Calculated properties

crystal, case, theory, computed lowest direct band-gap energy E_dir [eV], measured
B1 LiCl, "(001)-plane biaxial strain: +3.6%, cell clamped out of plane", r²SCAN, 6.926, "unstrained LiCl (NaCl structure, Fm-3m): band gap = 9.4 eV"